Calculated properties

substrate-free HfO2 film 4 cation layers thick, cut parallel to the (010) plane of the antipolar Pbca crystal, 10.0 x 5.2 x 5.0 Å reference cell for hkl, uncovered surfaces by r2SCAN+rVV10 (remark: not checked against measurements; it may have no barrier to the lower form; only metastable) -> mean bond length of surface oxygen with 2 cation neighbours 1.95 Å, avg. Bader charge of surface O (CN = 2) -1.21 e, mean bond length of surface oxygen with 3 cation neighbours 2.08 Å, avg. Bader charge of surface O (CN = 3) -1.32 e, mean bond length of surface oxygen with 4 cation neighbours 2.24 Å, avg. Bader charge of surface O (CN = 4) -1.37 e
a free-standing (100) film of 6 cation layers cut from antipolar orthorhombic (Pbca) ZrO2, indexed on a 10.1 × 5.3 × 5.1 Å cell, 1×2 cell, bare by r2SCAN+rVV10 (remark: not checked against measurements) -> mean bond length of surface oxygen with 2 cation neighbours 1.99 Å, mean bond length of surface oxygen with 4 cation neighbours 2.23 Å